Computed values

With r2SCAN, we obtain for Li2ZrO3 in C2/m a bulk modulus B of 98 GPa. Calculations on TiNb3N6 in P21/m with r2SCAN yield a shear modulus of 163 GPa and a Young's modulus E of 418 GPa. With r2SCAN+rVV10, we obtain for orthorhombic InS a heat of formation of -0.71 eV atom⁻¹. As measured, it has a formation enthalpy of -0.7286 eV/atom (298 K). Calculations on AgCdBeBS4 in I-4 with r2SCAN+rVV10 yield a computed smallest direct gap of 2.30 eV. With r2SCAN, we obtain for the Ti2Ta2O9(110) surface in C2/c a surface energy σ of 1.04 J m⁻². Calculations on the NaCa12Sn4SbTe18(100) surface in Cm with r2SCAN yield a surface energy σ of 0.31 J m⁻². With r2SCAN, we obtain for Zr2TiMoSi2 in P-4m2 a bulk modulus B of 161 GPa. With RPA, on RPBE's structures, we obtain for the TiCu3(0001) surface in P63/mmc (sites: 1) a hydrogen adsorption energy in the random phase approximation of -0.16 eV, a RPA adsorption energy of OH of -0.40 eV and a ΔE_H* − ΔE_OH* at the RPA level of 0.24 eV. With r2SCAN, we obtain for the PtCuBe2(331) surface in Fm-3m a surface energy σ of 1.77 J m⁻². With r2SCAN, we obtain for Ca6Sc4Mg19 in F-43m a mean atomic volume of 27.4 Å³/atom. Calculations on AgInSi2O6 in C2/c with r2SCAN for the defects, against the other code's G0W0 band edges yield a p-type pinning energy E_pin(p) − E_VBM(G₀W₀) of 0.94 eV and an n-type Fermi-level limit below the G₀W₀ conduction band edge of 2.08 eV. Calculations on Ag2CuPSe4 in I-4 with HSE06+D3 yield a magnetic moment of 0.00 Bohr magnetons per atom. Calculations on the KHf3N4(0001) surface in R-3m (slab: large) with r2SCAN yield a r²SCAN adsorption energy of CO of -0.48 eV. With r2SCAN, we obtain for BaCa7N4Br4 in R3m a mean atomic volume of 21.6 Å³/atom. Calculations on Sr3TaF11 in Fmmm (element: F, temperature: 800, vacancies: 0) with PET-MAD corrected by r2SCAN+rVV10, by classical dynamics yield a log₁₀ F tracer diffusivity (or upper bound) in the defect-free crystal at 800 K from MD with a DFT-corrected potential of -5.97 cm²/s, a log F-ion conductivity (or upper bound) of the defect-free crystal at 800 K of -1.00 log₁₀ of S/cm and an activation energy of fluorine self-diffusion in the defect-free crystal from molecular dynamics with a DFT-corrected interatomic potential of 0.36 eV. With r2SCAN+rVV10, we obtain for CsRh4Ge3 in P4/nmm a bulk modulus B of 58 GPa.